We ran r²SCAN on a Σ9(114) CSL boundary in copper in its second atomic arrangement and found that its grain boundary energy per unit area is 0.77 J/m², its grain boundary expansion is 0.273 Å and its area-specific resistance is 0.102 fΩ m².

When an intergranular boundary parallel to (21-30) in Ru is calculated with LDA (Quantum ESPRESSO, on a learned potential's structure), the grain boundary energy per unit area is 2.101 J/m².

We ran HSE06 + spin-orbit coupling on P substituting for Ge in plane 2 (site 1, 4 Ge neighbors) at the a-Ni0.50Ge0.50/Ge interface, sample 3 and found that its segregation energy E_seg from the bulk is -0.86 eV and its ΔSBH for electrons is -0.378 eV.

We ran HSE06 (our DFT code, unrelaxed, k points: 2, spin orbit: False) on the tin interstitial at site 1 (4 Ti and 5 Si neighbours) in an amorphous Ti0.50Si0.50 contact layer on silicon (sample 23) and found that its segregation energy E_seg from the bulk is 0.79 eV and its ΔSBH for electrons is -0.187 eV.

We ran r²SCAN on the S-doped Mo Σ27(552) grain boundary (compact substitutional site) and found that its per-defect segregation energy is -2.66 eV and its grain boundary expansion is 0.651 Å.

We ran r²SCAN on the Cu Σ13(510) GB (structure 2) with S substituted for Cu at the tight site and found that its per-defect segregation energy is -1.63 eV, its grain boundary energy per unit area is 0.26 J/m² and its grain boundary expansion is 0.747 Å.

When O/Ti(0001) after exposure to 300 L of O2 at 600 K is calculated with kinetic Monte Carlo on BEEF-vdW (VASP), the oxygen surface coverage is 1 ML.

We ran r²SCAN (VASP, on a learned potential's structure, mesh: 2) on As hopping along Si⁰-Si²⁺-O at a Si(111)/SiO2 interface, model A (entry 8: Si-Si 2.41 Å, Si-O-Si 130°) and found that its reaction energy ΔE for the diffusion step is 1.25 eV.

We ran r²SCAN on the Σ5(310) symmetric tilt grain boundary in Cu with O on the large-volume substitutional site and found that its per-defect segregation energy is -0.67 eV and its grain boundary expansion is 1.07 Å.

We ran HSE06 + spin-orbit coupling on Sb_Si at the a-Ti0.50Si0.50/Si contact (plane 4, site 6, 4 Si neighbours, wide sample 6) and found that its segregation energy E_seg from the bulk is -0.59 eV and its ΔSBH for electrons is -0.428 eV.

When P for Si in the film (site 1, with 2 Ti and 4 Si as neighbours) at a contact of amorphous Ti0.50Si0.50 on Si, wide sample 4 is calculated with HSE06 + spin-orbit coupling, the segregation energy E_seg from the bulk is -1.07 eV and the ΔSBH for electrons is -0.003 eV.

When a Σ3(111) grain boundary in Mo with its roomy atom taken out, in a 2-fold cell is calculated with r²SCAN, the per-defect segregation energy is -2.26 eV, the grain boundary energy per unit area is 2.419 J/m² and the grain boundary expansion is 0.294 Å.

We ran r²SCAN (VASP, on a learned potential's structure, cutoff ev: 450, mesh ang: 32) on the O-decorated Σ11(113) boundary in Ir (interstitial position 1) and found that its per-defect segregation energy is -1.60 eV and its grain boundary energy per unit area is -1.49 J/m².

When the boron dopant replacing germanium at site 6 of atomic plane 2 (coordinated by 3 Ge and 1 Si) at the interface between Si0.5Ge0.5 and amorphous Ti0.50(Si,Ge)0.50, wide sample 6 is calculated with HSE06 + spin-orbit coupling, the segregation energy E_seg from the bulk is -0.58 eV and the ΔSBH for electrons is 0.155 eV.

We ran BEEF-vdW (VASP) on O2 on monolayer molybdenum supported on tungsten (110) with 3/4 monolayer of adsorbed oxygen and found that its dissociation barrier of O2 is 0.00 eV, its adsorption energy of dissociatively adsorbed O2 is -6.19 eV and its work function prior to adsorption of O2 is 6.37 eV.

We ran r²SCAN on the Cl-doped Ir Σ13(320) boundary (dopant on the loose substitutional site) and found that its per-defect segregation energy is -3.27 eV and its grain boundary expansion is 1.21 Å.

We ran HSE06 + spin-orbit coupling on sample 3 of the interface between amorphous Ti0.50(Si,Ge)0.50 and the underlying Si0.5Ge0.5 with Ga-for-Ge substitution in the film (site 13, adjacent to 8 Ti and 1 Si) and found that its segregation energy E_seg from the bulk is -0.31 eV and its ΔSBH for electrons is -0.01 eV.

When O/Rh(111) after exposure to 100 L of O2 at 600 K is calculated with kinetic Monte Carlo on r²SCAN (VASP), the oxygen surface coverage is 0.49 ML.

We ran CCSD(T) at the basis limit on the insertion of CF(OH) into H3Si-SiH3 and found that its insertion barrier relative to separated reactants is 66.84 kJ/mol, its ΔE of reaction is -162.25 kJ/mol and its triplet energy of the inserting species relative to its singlet is 242.77 kJ/mol.

We ran CCSD(T) at the basis limit on the insertion of Al(SiH3) into H3Si-SiH2OH and found that its insertion barrier relative to separated reactants is 9.25 kJ/mol, its ΔE of reaction is -118.47 kJ/mol and its triplet energy of the inserting species relative to its singlet is 142.10 kJ/mol.

When a Σ3(111) boundary in molybdenum containing an interstitial carbon impurity at site 1 is calculated with r²SCAN (CP2K, on a learned potential's structure, mesh ang: 28, transmission mesh ang: 130), the area-specific resistance is 1.087 fΩ m².

We ran HSE06 + spin-orbit coupling on B substituting for Si in plane 4 (site 4, 4 Si neighbors) at the a-Ti0.50Si0.50/Si interface, sample 14 and found that its segregation energy E_seg from the bulk is -0.81 eV and its ΔSBH for electrons is 0.580 eV.

We ran MP2 (PySCF, basis: jun-cc-pV(Q+d)Z) on the N(NH2) + H3Si–SiH2CH3 insertion reaction and found that its ΔE of reaction is -339.53 kJ/mol.

We ran HSE06 + spin-orbit coupling on wide sample 6 of an amorphous Ti0.50(Si,Ge)0.50 contact to Si0.5Ge0.5 with S-for-Si substitution at film site 1 (coordination: 3 Ge, 1 Si) and found that its segregation energy E_seg from the bulk is -2.21 eV and its ΔSBH for electrons is -0.186 eV.

We ran HSE06 + spin-orbit coupling on sample 4 of the interface between amorphous Ti0.62(Si,Ge)0.38 and the underlying Si0.5Ge0.5 with Al-for-Ge substitution in the film (site 6, adjacent to 7 Ti and 2 Si) and found that its segregation energy E_seg from the bulk is -0.26 eV and its ΔSBH for electrons is -0.03 eV.

When Sb substituting for Ge in plane 1 at the interface of amorphous Ti0.33(Si,Ge)0.67 on Si0.5Ge0.5 (site 4, with 2 Ti, 2 Ge and 1 Si neighbors, sample 2) is calculated with r²SCAN, the dopant-induced volume change ΔV is 7.85 Å³, the energy retained once the dopant has been removed is 7e-05 eV and the abs(ΔV) remaining after removal of the dopant is 0.10 Å³.

We ran r²SCAN (CP2K, on a learned potential's structure) on a Σ13(320) CSL boundary in Cu decorated with C both in interstitial void 1 and in place of the roomy-site Cu atom, and with O in interstitial void 3 and found that its area-specific resistance is 1.684 fΩ m².

When a Σ9(221) Cu grain boundary with S and C in interstitial positions 1 and 3 respectively, the Cu atom at the expanded site removed and the one at the compressed site replaced by S is calculated with r²SCAN, the grain boundary expansion is 2.38 Å and the area-specific resistance is 2.223 fΩ m².

When As for Si in plane 1 (site 4, with 1 Ni and 4 Si as neighbours) at a contact of amorphous Ni0.50Si0.50 on Si, sample 3 is calculated with r²SCAN, the dopant-induced volume change ΔV is 2.87 Å³, the energy retained once the dopant has been removed is 0.00061 eV and the abs(ΔV) remaining after removal of the dopant is 0.17 Å³.

We ran HSE06 + spin-orbit coupling on Se substituting for Si in atomic plane 5 of the interface between amorphous Ti0.33(Si,Ge)0.67 and Si0.5Ge0.5 (site 1, coordinated by 1 Ge and 3 Si, sample 4) and found that its segregation energy E_seg from the bulk is -0.21 eV and its ΔSBH for electrons is -0.629 eV.

When a Σ5(210) grain boundary in rhodium with boron segregated to interstitial site 1 is calculated with LDA (VASP, on a learned potential's structure, grain ang: 14, mesh ang: 45, relaxed ang: 10), the per-defect segregation energy is -1.41 eV and the grain boundary energy per unit area is 0.29 J/m².

When P substituting for Si in atomic plane 2 of the interface between amorphous Ni0.50(Si,Ge)0.50 and Si0.5Ge0.5 (site 1, coordinated by 3 Ge and 1 Si, sample 4) is calculated with HSE06 + spin-orbit coupling, the segregation energy E_seg from the bulk is -1.21 eV and the ΔSBH for electrons is -0.358 eV.